* Rb2VSe3 (C2/m, No. 12), (11-1) face: r²SCAN+rVV10 ionization potential 3.75 eV
* Cs2Rb3Sr2Ta2O8F3 (C2): r²SCAN mass per unit volume 4.32 g/cm³, energy above the convex hull of competing phases 33 meV atom⁻¹, cohesive energy per atom 5.34 eV/atom
* AuGeAsTe (R3m): r²SCAN+rVV10 G 12 GPa, elastic modulus 34 GPa
* Sc5ZrN4 (F222, No. 22): r²SCAN+rVV10 total magnetic moment per atom 0.00 μ_B/atom